Calculated properties

Nb₂Ni₉Au [P4/mmm] / r2SCAN / (ρλ)_max (worst transport axis) 61.1 ×10⁻¹⁶ Ω m²
Mg₈In₂Bi [C2/m] / r2SCAN / (ρλ)_max (worst transport axis) 13.4 ×10⁻¹⁶ Ω m²
SrCaN [R3m] / r2SCAN+rVV10 / (ρλ)_max (worst transport axis) 292 ×10⁻¹⁶ Ω m²
TiVIn₂ [P4/mmm] / r2SCAN / (ρλ)_max (worst transport axis) 24.1 ×10⁻¹⁶ Ω m²
Sr₂MgPd₄Ga₃ [P4̄m2] / r2SCAN / (ρλ)_max (worst transport axis) 19.3 ×10⁻¹⁶ Ω m²
Ca2AgSn2 [C2/m] / r2SCAN / (ρλ)_max (worst transport axis) 43.8 ×10⁻¹⁶ Ω m²
La₃RuAg₂ [Immm] / r2SCAN / (ρλ)_max (worst transport axis) 21.4 ×10⁻¹⁶ Ω m²
Ta₅V₅Si₆ [Amm2] / r2SCAN / (ρλ)_max (worst transport axis) 45.6 ×10⁻¹⁶ Ω m² / spin polarisation of the current -22 %
ZrTi₂Co [Cmcm] / r2SCAN / (ρλ)_max (worst transport axis) 22.4 ×10⁻¹⁶ Ω m²
Sr2Ca3Ga5Si5 [P-6m2] / r2SCAN / (ρλ)_max (worst transport axis) 39.7 ×10⁻¹⁶ Ω m²
ScTiSb [I4/mmm] / r2SCAN / (ρλ)_max (worst transport axis) 36.7 ×10⁻¹⁶ Ω m²
Mg3Pd2AuGa3 [P-62m] / r2SCAN / (ρλ)_max (worst transport axis) 17.5 ×10⁻¹⁶ Ω m²
LiZrSe₂ [P3̄m1] / r2SCAN / (ρλ)_max (worst transport axis) 92.2 ×10⁻¹⁶ Ω m²
Mo5Cr3 [Cmmm] / r2SCAN / (ρλ)_max (worst transport axis) 9.94 ×10⁻¹⁶ Ω m² / spin polarisation of the current -20 %
AgZn₂Al₆ [C2/c] / r2SCAN / (ρλ)_max (worst transport axis) 12.0 ×10⁻¹⁶ Ω m²
Mg6InSn2 [Immm] / r2SCAN / (ρλ)_max (worst transport axis) 12.7 ×10⁻¹⁶ Ω m²
LaCu₂SnSb [P4/nmm] / r2SCAN / (ρλ)_max (worst transport axis) 159 ×10⁻¹⁶ Ω m²
HfPd₉Sn₂ [P4/mmm] / r2SCAN / (ρλ)_max (worst transport axis) 41.1 ×10⁻¹⁶ Ω m²
CaCo₂As₂ [P4/nmm] / r2SCAN / (ρλ)_max (worst transport axis) 43.8 ×10⁻¹⁶ Ω m²
Sr₂RhIrSi₂ [P4̄m2] / r2SCAN+rVV10 / (ρλ)_max (worst transport axis) 24.5 ×10⁻¹⁶ Ω m²
AcZn₂AlSi [Imm2] / r2SCAN / (ρλ)_max (worst transport axis) 48.3 ×10⁻¹⁶ Ω m²
Cu2GaSe2S [Cc] / r2SCAN / (ρλ)_max (worst transport axis) 31.7 ×10⁻¹⁶ Ω m²
Sr₂Ag₃GaAl₄ [P4̄m2] / r2SCAN / (ρλ)_max (worst transport axis) 24.8 ×10⁻¹⁶ Ω m²
TaNiB [Cmcm] / r2SCAN / (ρλ)_max (worst transport axis) 43.1 ×10⁻¹⁶ Ω m²
BaRu₃Ge₆ [Cmcm] / r2SCAN / (ρλ)_max (worst transport axis) 466 ×10⁻¹⁶ Ω m²
ScPd₆In₈ [R3̄] / r2SCAN / (ρλ)_max (worst transport axis) 22.2 ×10⁻¹⁶ Ω m²
La2Ru3Ge [R-3m] / r2SCAN / (ρλ)_max (worst transport axis) 17.5 ×10⁻¹⁶ Ω m²
SrCu2Al9 [I41/amd] / r2SCAN / (ρλ)_max (worst transport axis) 21.5 ×10⁻¹⁶ Ω m²
Sc₈Ru₂Zn [Imm2] / r2SCAN / (ρλ)_max (worst transport axis) 55.5 ×10⁻¹⁶ Ω m²
Ca₂MgAg [Amm2] / r2SCAN / (ρλ)_max (worst transport axis) 16.1 ×10⁻¹⁶ Ω m²
La₄TiN₅ [I4] / r2SCAN / (ρλ)_max (worst transport axis) 39.1 ×10⁻¹⁶ Ω m²
Sr₂InGa [P2₁/m] / r2SCAN / (ρλ)_max (worst transport axis) 472 ×10⁻¹⁶ Ω m² / spin polarisation of the current 10 %